First-principles data

hydroxylated α-cristobalite SiO2(101) (single silanols, 4.9 OH/nm²), C atom (in a molecule with no bond to the surface; bonded to H, 2 C and Co; one of 5 alike) of intact adsorbed CoCp(CO)2, coverage 0.61 per nm² / PBEsol ΔSCF on r2SCAN+rVV10 geometries (remark: its lab check passed, but had no case like this) / core-level C 1s binding energy (from the vacuum level of the adsorbate-free surface, calibrated to one measured line): 291.03 eV